Formula & Space group & Theory & Average distance between Mo and its 2 nearest neighbours [angstrom] & Average distance between Ti and its 2 nearest neighbours [angstrom] \\
\hline
monoclinic titanium molybdenum zirconium nitride Ti$_2$MoZr$_6$N$_3$ & C2/m, no. 12 & r²SCAN & 2.060 & 1.996 \\